Computed values

| Formula | System | Functional | Remark | Result |
|---|---|---|---|---|
| reaction of the NH2O⁻ anion with SiF3–OSi(OH)3 (model compound for SiO2) that cleaves the Si–O linkage in water | 1 M etchant, 3 more waters treated explicitly, associative channel | ωB97M-V/SMD//B3LYP-D4 | this method missed its lab check | electronic energy of INT3 (adduct) relative to the separated reactants -187.4 kJ/mol; electronic energy of the fourth transition state relative to the separated reactants (Si-O breaks and H transfer) -126.9 kJ/mol; product complex (PC) electronic energy relative to infinitely separated reactants -167.0 kJ/mol |
| gaseous Ga(allyl)Me2 | name: (allyl)dimethylgallium | binary-encounter-Bethe (BEB) theory on Hartree-Fock orbitals with an ωB97M-V threshold | not checked against measurements | electron-impact ionization rate constant (Maxwellian EEDF, T_e = 2 eV) 5.3e-16 m³/s; electron-impact ionization rate constant (Maxwellian EEDF, T_e = 3 eV) 3.7e-15 m³/s; electron-impact ionization rate constant (Maxwellian EEDF, T_e = 5 eV) 2.3e-14 m³/s; electron-impact ionization rate constant (Maxwellian EEDF, T_e = 10 eV) 1.1e-13 m³/s |